First-principles data

1. K2Hg3Sn2F12 (space group C2/m): HSE06 calculated band gap E_g 3.2 eV
2. Ba3SnS4 (barium tin sulfide) (space group R3m, no. 160): r2SCAN with spin-orbit coupling VBM spin splitting (r2SCAN) 16 meV, r2SCAN-calculated Rashba SOC parameter α of the VB edge 0.37 eV Å, fraction of the valence-band-edge spin texture along a single axis (r2SCAN) 50 %, overall single-axis fraction of the VBM spin texture (r2SCAN) 50 %, r²SCAN spin-splitting energy ΔE at the CBM 2 meV
3. Sn2AgSbTe4 (space group Cmmm, no. 65), temperature: 300: PET-OMAD, anharmonic (SCPH), static frequency at 300 K (on a structure that the potential relaxed and DFT didn't) static ω(Γ) of the lowest optical branch at T = 300 K (SCPH, MLIP) 32 cm-1
4. Mg-Pd-Bi compound Mg3Pd2Bi (space group P4/mmm, no. 123): r2SCAN heat of formation -0.5 eV/atom
5. CdOHBr (space group R3m, no. 160): G0W0 from r2SCAN calculated E_g,dir − E_g (G0W0, no excitonic effects) 0.05 eV
6. Ba2Ga3SnH3 (barium gallium tin hydride) (space group P3m1, no. 156): PBE cell volume per atom 21 Å^3/atom
7. Th2SiP (space group R-3m, no. 166): PBEsol ρ 8.48 g/cm^3, density of states at the Fermi energy 0.49 per eV per atom
8. Na2HgTiO4 (space group P2/c), temperature: 300: r2SCAN largest principal value of the r2SCAN BTE lattice thermal conductivity tensor at 300 K 4.27 W/(m·K), smallest eigenvalue of the κ_L tensor at 300 K (r2SCAN-BTE) 1.80 W/(m·K), highest-to-lowest directional ratio of lattice thermal conductivity κ_l at 300 K obtained by solving the BTE with r2SCAN force constants 2.37, average lattice thermal conductivity κ_L at 300 K without isotope scattering (Boltzmann transport equation, r2SCAN) 2.87 W/(m·K), mean fractional phonon linewidth ⟨Γ/ω⟩ at T = 300 K from r²SCAN 3.6 %, relative coherence contribution to the lattice thermal conductivity at 300 K (BTE, r2SCAN) 16 %
9. LiZnAs (lithium zinc arsenide) (space group P4/nmm, no. 129): r2SCAN static relative permittivity 25 [measured: LiZnAs (zincblende, F-43m): static permittivity = 10]
10. LiScBr4 (lithium scandium bromide) (space group P2/c, no. 13): HSE06 calculated band gap E_g 4.1 eV
11. Zr-Rh compound Zr13Rh7 (space group P3m1, no. 156): r2SCAN cell volume per atom 20 Å^3/atom
12. LiOH (space group P4/nmm): HSE06 calculated band gap E_g 6.2 eV
13. ScOI (space group C2/m): r2SCAN+rVV10 min ω_opt(Γ) 24 cm-1, ω_max(Γ) with LO–TO splitting 617 cm-1
14. In2NbMoS4 (indium niobium molybdenum sulfide) (space group Pmm2, no. 25): vdW-DF3-opt2 magnetic moment per atom 0.0 μB per atom
15. Zr-Pd-Al compound Zr4PdAl (space group I422, no. 97): PBE heat of formation -0.4 eV/atom
16. NaMgF3 (sodium magnesium fluoride) (space group R3c, no. 161): a learned potential, harmonic, on a structure that the potential relaxed and DFT didn't lowest zone-center optical phonon frequency (MLIP, imaginary shown as negative) 95 cm-1, ML-potential frequency of the top Gamma-point phonon excluding the LO shift 517 cm-1, MLIP-predicted frequency of the softest cell-doubling mode (negative for an unstable mode) 89 cm-1, most negative phonon frequency (MLIP, 0 if no imaginary modes) 0 cm-1, upper limit of the phonon spectrum predicted by an ML potential 603 cm-1, ⟨ω_ph⟩ (ML potential) 285 cm-1
17. CuScS2 (copper scandium sulfide) (space group P3m1, no. 156): r2SCAN+D4 heat of formation -1.5 eV/atom
18. ThCrB4 (space group Pbam): r2SCAN width of the photon-energy interval showing hyperbolic behaviour 0.00 eV, C* value in CIELAB colour space 3, lightness in CIE L*a*b* colour space 72, a* (redness/greenness) -1, b* component in CIE L*a*b* color space 3, lowest of the three principal plasma energies 1.72 eV
19. CaUO4 (space group R-3m): r2SCAN static relative permittivity 18
20. BiMgO4B (space group Pnma, no. 62): HSE06, on the structure from r2SCAN+rVV10 ε_∞ (HSE06) 3.60
21. Tc3C (technetium carbide) (space group R-3m, no. 166): r2SCAN energy above the convex hull of competing phases 139 meV/atom, density of states at the Fermi energy 0.79 per eV per atom
22. SrUO4 (space group R-3m): r2SCAN high-frequency dielectric constant ε_∞ (r2SCAN) 5.62
23. CdZnGe2O6 (space group P-3): HSE06 magnetic moment per atom 0.0 μB per atom
24. La-Ga compound LaGa4 (space group I4/mmm, no. 139): r2SCAN+rVV10 ρ 6.89 g/cm^3, energy above the convex hull of competing phases -2 meV/atom, energy of cohesion 3.84 eV/atom, density of states at the Fermi energy 0.31 per eV per atom
25. NaSrCu2P2 (sodium strontium copper phosphide) (space group Pnnm, no. 58): r2SCAN magnetic moment per atom 0.0 μB per atom
26. LaSbO3 (space group I4mm, no. 107): an independent-particle absorption spectrum (r2SCAN, shifted to G0W0's gap) polarization anisotropy of the absorption onset 0.82 eV, calculated blueshift of the optical absorption onset from the electronic band gap 0.06 eV
27. CuGe2P3 (space group Cc, no. 9): HSE06 magnetic moment per atom 0.0 μB per atom
28. CdAg2GeSe4 (space group I-4, no. 82): r2SCAN+rVV10 ρ 5.72 g/cm^3, energy above the convex hull of competing phases 11 meV/atom, energy of cohesion 3.16 eV/atom
29. Ca3Ni2Ge3 (calcium nickel germanide) (space group Cmcm, no. 63): r2SCAN v_F (rms) 3.63 10⁵ m/s
30. CuAc2CsSe3S (space group Cmcm, no. 63): r2SCAN ρ 5.97 g/cm^3, energy above the convex hull of competing phases 21 meV/atom, energy of cohesion 4.62 eV/atom
31. SrHgS4C4N4 (space group I222, no. 23), gap: HSE06, wavelength: 589, thickness: 500: an independent-particle absorption spectrum (r2SCAN, shifted to HSE06's gap) Abbe value 12.5
32. Y2NaPo3 (space group P-3m1, no. 164): PBEsol with the coupling to phonons electronic specific heat coefficient γ 5.83 mJ/(mol K²)